DFT results

Crystal, Case, Method, Remark, TS energy vs. gas-phase reactant [eV]
reaction Ru(Me-amd)2(CO)2* → Ru(CH3NC(CH3)NCH2)(Me-amd)(CO)2* + H* on Ru(10-15) precovered with 5.9 Si per nm², "1.69 nm² cell, Me-amd: N,N'-dimethylacetamidinate", r2SCAN+rVV10//rev-vdW-DF2, the same calculation in rev-vdW-DF2 missed its lab check on clean surfaces' barriers, -2.24